When the point defect Fe_{Ga} in beta-Ga₂O₃ (C2/m) (charge 0, spin 5/2, on the Ga site with 6 O at a mean 2.00 Å, about Cs symmetry, nucleus: Ga with 4 O at 1.83 to 1.86 Å, 3.34 Å from the atom with the most spin, mean of 2 alike) is calculated with DD-PBE0 on HSE06 geometries (remark: the isotropic part lacks core polarization), the A_iso(⁶⁹Ga) is 3.86 MHz and the dipolar hyperfine coupling T(⁶⁹Ga) (A∥ = A_iso + 2T) is 0.72 MHz.

We ran harmonic transition-state theory on optB88-vdW//rev-vdW-DF2 on the reaction MoHCp2* → MoH(Cp)* + (Cp)* on Si-terminated hexagonal MoSi2(10-11) (remark: the same calculation in rev-vdW-DF2 missed its lab check on barriers; a stray imaginary mode, so a lower structure may lie near; the surface itself rearranges; no saddle was found on the path) and found that its log10 of the reverse rate constant in s⁻¹ at 300 °C, per site at unit coverages is 4.5.